Simulation summary

formula	space group	case	functional	largest principal value of the r2SCAN+U BTE lattice thermal conductivity tensor at 200 K [W/mK]	κ_l,avg (200 K, isotopically pure, BTE, r²SCAN+U) [W/mK]	relative weight of four-phonon processes in the scattering of heat-conducting phonons at 200 K (r2SCAN+U Boltzmann transport) [%]	Λ_50 (r2SCAN+U phonon BTE, 200 K) [nm]	a-axis lattice thermal conductivity κ_lat at 200 K (r2SCAN+U, phonon BTE) [W/mK]	b-axis κ_L at 200 K from the phonon BTE with r2SCAN+U [W/mK]
Ba3O6W	I4_1/a	temperature: 200	r²SCAN+U	1.00	0.96	10.9	18.4	1.00	1.00